DD-PBE0 on HSE06 geometries gives an iron-for-gallium substitution paired with an interstitial beryllium atom in wurtzite gallium nitride (charge +2, spin 5/2, about Cs symmetry, nucleus: Ga with 4 N at 1.94 to 1.96 Å, 3.22 Å from the atom with the most spin, mean of 2 alike) a nuclear quadrupole coupling constant (NQCC) of gallium-69 of 5.27 MHz and an atomic spin population (Voronoi partitioning) of 0.010 electrons.